CoF2(110), reaction Co* + 2 F* + 2 HCl(g) → Co vacancy + CoCl2(g) + 2 HF(g) at a top Co atom (originally bonded to 5 F), 1.25 nm² cell | r²SCAN+rVV10 (remark: this method missed its lab check on which materials etch) | net reaction energy per atom removed: 3.44 eV
thermal ALD of NiSi on Ni/Si-terminated NiSi(010) (axes b < a < c) from NiCl2, then SiH2Cl2, doses: 10 Pa for 2 s then 100 Pa for 10 s, with 5 s purges | a mean-field microkinetic model on r²SCAN+rVV10//rev-vdW-DF2 (worse than guessing on published processes) (remark: this model missed its lab check; growth may be false or begin too cold, as the functionals may put it too far downhill; growth from the precursor alone may be false; some by-products' volatility is assumed; saturation is unsure, as dense layers rebuild the surface; a dose's limit may be the assumed depth at some temperatures; near this end, the deposit may be partly another silicide or the metal) | lowest deposition temperature within the ALD window, scanned from 50 to 400 °C: 100 °C | highest temperature of the ALD window, scanned from 50 to 400 °C: 150 °C
HfF$_4$(100), reaction Hf* + 4 F* + en(g) → Hf vacancy + HfF4(en)(g) (en = ethylenediamine) at a top Hf atom (originally bonded to 6 F), A = 1.52 nm² per surface cell | rev-vdW-DF2//r²SCAN+rVV10 (remark: not checked against measurements) | net reaction energy per atom removed: 0.91 eV
gaseous MnCp(CO)2(OH2), name: aquadicarbonyl(cyclopentadienyl)manganese | binary-encounter-Bethe (BEB) theory on Hartree-Fock orbitals with an ωB97M-V threshold (remark: not checked against measurements) | peak electron-impact TICS: 21.8 Å² | electron kinetic energy at the ionisation cross-section peak (E$_{peak}$): 88 eV
m-hafnium oxide, (S$_{\mathrm{O}}$ + Ti$_{\mathrm{Hf}}$) complex, +2 charge state, on the oxygen site with 3 hafnium neighbors between 2.04 and 2.14 Å | r2SCAN (remark: such values missed their lab check, which had only other elements) | initial-state shift in Hf 4f core-electron binding energy (ΔCEBE) from its perfect-crystal value, for a single atom 2.8 Å from the defect center: 0.59 eV | initial-state shift in Hf 4f core-electron binding energy (ΔCEBE) from its perfect-crystal value, for a single atom 3.0 Å from the defect center: 0.53 eV | initial-state shift in Hf 4f core-electron binding energy (ΔCEBE) from its perfect-crystal value, for a single atom 3.6 Å from the defect center: 0.42 eV | initial-state shift in Hf 4f core-electron binding energy (ΔCEBE) from its perfect-crystal value, for a single atom 3.9 Å from the defect center: 0.60 eV
formation of cyclo[CH(SiI)CHCHCHCH]* and I* from cyclo[CH(SiI$_2$)CHCHCHCH]* on the Sc/Si-terminated ScSi(010) slab (bulk axes c < a < b) | RPBE//rev-vdW-DF2 (remark: only an estimate, as no saddle converged) | activation energy (E$_a$) relative to the adsorbed reactant state: 0.19 eV
the reaction SiH2I2* → SiH2I* + I* on Si-terminated tetragonal MoSi2(112) precovered with 9.7 CO per nm², 1.24 nm² cell | harmonic transition-state theory on optB88-vdW//rev-vdW-DF2 (remark: the same calculation in rev-vdW-DF2 missed its lab check on clean surfaces' barriers; the layer has a lower arrangement that the search missed; the barrier may be too high, as the path starts above the reactants' lowest state; the surface itself rearranges; counts from the reactant's rearranged layer; the top may be too high, as its layer is in a higher form than the reactant's; may include a further rebuilding of the surface) | log10 of the unblocked reaction probability per gas-surface encounter at 300 °C (no blocking by the layer): -16.0
ordered Mg$_{0.5}$Zn$_{0.5}$Se [P-4m2, tetragonal], point defect Mo$_{\mathrm{Mg}}$, ordered phase of the alloy | DD-RSH-CAM (remark: less sure for a partly filled d or f shell) | (2+/1+) charge transition level above the VBM: 1.27 eV | (2+/1+) charge transition level below the CBM: 2.48 eV | (1+/0) charge transition level above the VBM: 2.05 eV | (1+/0) charge transition level below the CBM: 1.70 eV | (0/1-) charge transition level above the VBM: 3.17 eV | (0/1-) charge transition level below the CBM: 0.58 eV
amorphous Ga-Zn-O with Ga:Zn = 1:5, O atom (bonded to 4 Zn; 3.15 Å from the defect) at an O vacancy (charge +2; the missing O was bonded to 5 Zn; nearest metals Zn at 2.3 Å, Zn at 2.3 Å, Zn at 2.4 Å, Zn at 2.6 Å and Zn at 2.7 Å) | r2SCAN (remark: not checked against measurements; a learned potential made the glass; includes a lasting rearrangement of the glass; without the cell's charged background, about 0.2 eV higher per unit of positive charge; with the core hole its sign may differ) | initial-state contribution to the O 1s binding energy shift from the average over O atoms in the defect-free film: -0.22 eV | defect-induced initial-state shift in the O 1s binding energy of the same atom: 0.32 eV
Si$_3$H$_8$/NbSi$_2$(10-12) (Si-terminated, Si precoverage 13.7 nm⁻²), lateral cell area: 1.53 nm² | rev-vdW-DF2 (remark: this method missed its lab check on clean surfaces; the layer has a lower arrangement that the search missed) | adsorption energy (negative values indicate binding): -0.60 eV
ordered Mg$_{0.125}$Zn$_{0.875}$Se [F-43m, cubic], point defect W$_{\mathrm{i}}$, ordered phase of the alloy | r²SCAN with HSE06 band edges (remark: a lower state may be missing) | zero-phonon energy for hole capture at a centre of charge +1: 1.52 eV | d$_{FC}$ (hole capture, initial charge state +1): 0.28 eV | mean phonon energy E$_{ph}$ for capture of a hole by the +1 charge state: 24 meV | Huang–Rhys factor (lower bound) for hole capture in the +1 charge state: 11.7 | classical hole capture barrier from the configuration coordinate diagram (initial charge +1): 1.41 eV | luminescence band width at 300 K for capture of a hole by the defect with charge +1: 0.29 eV
monoclinic zirconia, (Sr$_{\mathrm{Zr}}$ + Ta$_{\mathrm{Zr}}$) complex, charge -1, atom: O with 1 Ta at 1.95 Å, 1 Zr at 2.00 Å and 1 Sr at 2.29 Å, 2.0 Å from the defect | r2SCAN | ground-state partial charge on oxygen from Bader analysis: -1.25 e | shift in the QTAIM atomic charge of O from its value in the defect-free crystal: 0.05 e